Calculated properties

Cs<sub>6</sub>TeSO<sub>8</sub>F<sub>2</sub> in F-43m, cubic by vdW-DF3-opt1 (remark: doubtful: it includes the strain energy of another functional's geometry) => ΔE<sub>mix</sub> vs. P-43m Cs<sub>3</sub>TeO<sub>4</sub>F and P-43m Cs<sub>3</sub>SO<sub>4</sub>F 8.246 meV per atom